First-principles data

beta-ZrNBr, Gd on the Zr site (GdZr), in the growth that favours it most by r²SCAN+rVV10 with HSE06 band edges → defect formation energy E^f for a mid-gap Fermi level 0.85 eV
Ir3Ga7 (Im-3m), 193Ir Mössbauer spectrum by r2SCAN meta-GGA → Ir quadrupole splitting -2.92 mm/s, main component Vzz of the EFG tensor at Ir -19.0 ×10²¹ V/m², Ir-site field-gradient asymmetry parameter 0.00
AgMnO4 (P21/c) by r²SCAN+SOC (remark: The undoped crystal's own electrons and holes change the coefficient by 10 μV/K or more up to 10¹⁸ per cm³ at 600 K and up to 10²⁰ at 900 K, and the second set's often at heavier doping and lower temperature too. Those values hang on the gap, and on giving electrons and holes the same relaxation time. r2SCAN usually makes a gap too narrow. HSE06 gives these bands a gap of 1.41 eV) → undoped electrical conductivity over relaxation time along the best-conducting direction at 300 K 8.2e-06 ×10¹⁸ per Ω m s, σ/τ (no doping, second principal direction, T = 300 K) 3.6e-06 ×10¹⁸ per Ω m s, lowest principal conductivity over scattering time at 300 K without doping 1e-06 ×10¹⁸ per Ω m s
BaCaAu₂P₂ (P3̄m1) by r2SCAN meta-GGA → Au-site field-gradient asymmetry parameter 0.00, Au NQCC (absolute value) 704 MHz, highest ν_NQR(Au) 352 MHz
Ba₆Rh₂PdAu (R3) by r2SCAN meta-GGA → Au NQCC (absolute value) 159 MHz, highest ν_NQR(Au) 79.3 MHz
Cu2ScCrO4 (P-3m1) by r²SCAN+SOC → MCA constant -0.049 MJ/m³, MCA energy -0.029 meV per magnetic atom
La₇P₅S (Cmcm) by r²SCAN+rVV10 → energy above the ground-state hull 78 meV/atom, E_coh 5.62 eV per atom, total density of states (TDOS) at EF 0.43 per eV per atom, unrenormalized Sommerfeld coefficient γ0 13.1 mJ/(mol K²), mass density 5.26 g/cm^3
dehydroxylated pyrophyllite (Al2Si4O11) (P-1), N on O's site, site 2i at 0.4 0.18 0.63, in the growth that favours it most by r²SCAN+rVV10 with HSE06 band edges → defect formation energy ΔHD,q (q = +1, EF = EV) 3.66 eV
CuInZrS₃ (Cmcm) by GW (G₀W₀@r²SCAN) → calculated lowest direct bandgap 1.36 eV, QP weight at the VBM 0.72, quasiparticle renormalization factor Z at the CBM 0.74, calculated SOC-corrected band gap 1.34 eV, calculated SOC-corrected minimum direct gap 1.36 eV
Sc3IrGa3Si2 (P-62m), 193Ir Mössbauer spectrum by r2SCAN meta-GGA → Ir quadrupole splitting 0.90 mm/s, main component Vzz of the EFG tensor at Ir 5.81 ×10²¹ V/m², Ir-site field-gradient asymmetry parameter 0.00
Ca2Ir3Ge (R-3m) by r2SCAN meta-GGA → Ir NQCC (absolute value) 450 MHz, highest ν_NQR(Ir) 226 MHz
SrAu(SeO₃)₂ (C2/c) by r2SCAN meta-GGA → Au NQCC (absolute value) 290 MHz, highest ν_NQR(Au) 149 MHz